ωB97X-D3(BJ) gives the transition state of the gas-phase ligand exchange Ti(N(CH3)2)2Cl2 + Al(CH3)3 → Ti(N(CH3)2)(CH3)Cl2 + Al(N(CH3)2)(CH3)2 (singlet path) a Ti-N distance (breaking bond) of 1.86 Å, a Ti-N Mayer bond order (breaking bond) of 1.05, a Al-C distance (breaking bond) of 2.92 Å, a Al-C Mayer bond order (breaking bond) of 0.10, a Ti-C distance (forming bond) of 2.09 Å and a Ti-C Mayer bond order (forming bond) of 1.09.